{"formula": "initially bare W(110), then modified (added H: 4.7 per nm²)", "case": "recoil ejection of W from the surface, kick along the outward normal to the W atom, which has 10 W-W and 2 W-H bonds to the surface and lies 1.11 Å below the highest atom, 0.85 nm² cell at 0 K, one trajectory after a recoil of 11.54 eV", "xc": "r2SCAN molecular dynamics", "instantaneous Ek of W in the surface-normal direction at 161.42 fs [eV]": 1.24, "instantaneous Ek of W in the surface-normal direction at 210.32 fs [eV]": 0.78, "instantaneous Ek of W in the surface-normal direction at 271.33 fs [eV]": 0.56}